the gas-phase silylation Ti(N(CH3)2)4 + SiH2Cl2 → Ti(N(CH3)2)3(SiHCl2) + HN(CH3)2 by transition-state theory with Eckart tunneling on ωB97M-V//ωB97X-D3(BJ) (remark: not checked against measurements; part of the path wasn't followed, so the barrier may be higher) -> log₁₀ of the second-order rate constant (cm³ molecule⁻¹ s⁻¹) in the infinite-pressure limit at 100 °C -25.7, log₁₀ of the second-order rate constant (cm³ molecule⁻¹ s⁻¹) in the infinite-pressure limit at 200 °C -23.6, log₁₀ of the second-order rate constant (cm³ molecule⁻¹ s⁻¹) in the infinite-pressure limit at 300 °C -22.2, log₁₀ of the second-order rate constant (cm³ molecule⁻¹ s⁻¹) in the infinite-pressure limit at 400 °C -21.2
gas-phase silylation ScCp2Cl + Si2H6 → Sc(SiH3)Cp2 + SiH3Cl by transition-state theory with Eckart tunneling on ωB97M-V//ωB97X-D3(BJ) (remark: not checked against measurements) -> log₁₀ of the second-order rate constant (cm³ molecule⁻¹ s⁻¹) in the infinite-pressure limit at 100 °C -30.9, log₁₀ of the second-order rate constant (cm³ molecule⁻¹ s⁻¹) in the infinite-pressure limit at 200 °C -27.8, log₁₀ of the second-order rate constant (cm³ molecule⁻¹ s⁻¹) in the infinite-pressure limit at 300 °C -25.7, log₁₀ of the second-order rate constant (cm³ molecule⁻¹ s⁻¹) in the infinite-pressure limit at 400 °C -24.2
gas-phase formation of SiH₃Cl and BH₂CH₃ from SiH₂ClCH₃ and BH₃ via ligand exchange by transition-state theory with Eckart tunneling on PW6B95-D3(BJ)//ωB97X-D3(BJ) (remark: not checked against measurements) -> log₁₀ of the second-order rate constant (cm³ molecule⁻¹ s⁻¹) in the infinite-pressure limit at 100 °C -20.3, log₁₀ of the second-order rate constant (cm³ molecule⁻¹ s⁻¹) in the infinite-pressure limit at 200 °C -18.9, log₁₀ of the second-order rate constant (cm³ molecule⁻¹ s⁻¹) in the infinite-pressure limit at 300 °C -18.1, log₁₀ of the second-order rate constant (cm³ molecule⁻¹ s⁻¹) in the infinite-pressure limit at 400 °C -17.4